When CsHgZn3As3 [Pmm2, No. 25] is calculated with r²SCAN, the crystallographic density Dx is 6.343 g/cm^3, the average nearest-neighbor distance ⟨dNN⟩ is 2.715 Å, the unit-cell parameter a is 4.245 Å, the unit-cell parameter b is 4.347 Å, the lattice parameter c is 10.70 Å and the Hg-site bond length averaged over the 9 nearest neighbours is 2.927 Å.

We ran PET-OMat-S+D3(BJ) (machine-learned potential) on SeOF2 [P2_1/m, No. 11] (at a pressure of 4 GPa) and found that its softest optical mode frequency at q = 0 (negative if unstable) is 84.60 cm⁻¹.

We ran HSE on BeAg2HfTe3Se [P1, No. 1] and found that its volume is 28.9 Å^3/atom.

We ran PET-OMat-S (machine-learned potential) on BaCuAs [P-6m2, No. 187] and found that its softest optical mode frequency at q = 0 (negative if unstable) is 94.10 cm⁻¹.

When SrEuPt2Ge6 [Amm2] is calculated with r²SCAN, the bulk modulus B is 92 GPa.

We ran HSE on TaGa2F8 [C2/m] and found that its theoretical band gap is 0.00 eV.

When La4HfZr3Ge4 [C2/m, No. 12] is calculated with MACE-MPA-0 (machine-learned potential), the transverse wave speed cT in a polycrystalline solid is 2.018 km s⁻¹ and the Debye temperature from elastic constants is 227.0 K.

When Lu3C2 [P-3m1, No. 164] is calculated with GGA-PBEsol, the in-plane ρ0 × λ (⊥ c) is 19.64 10⁻¹⁶ Ω m², the (ρλ)_c is 65.89 10⁻¹⁶ Ω m², the ν_VRH is 0.258, the polycrystalline longitudinal sound velocity is 3.322 km s⁻¹, the transverse wave speed cT in a polycrystalline solid is 1.897 km s⁻¹ and the Debye temperature from elastic constants is 238.5 K.